Computed values

crystal, case, method, remark, "log₁₀ of the reaction probability per gas-surface collision at 300 °C, without blocking by the layer"
the reaction Ru(cymene)(chd)* → Ru(cyclo[C(C(CH3)2)CHCHC(CH3)CHCH])(chd)* + H* on Ru(0001) precovered with 5.7 CO per nm², "1.59 nm² cell, chd: 1,3-cyclohexadiene, cymene: p-cymene", harmonic transition-state theory on RPBE//rev-vdW-DF2, "any barrier to entering the layer is left out; may be too fast, as any rise to the separated fragments isn't counted", -29.5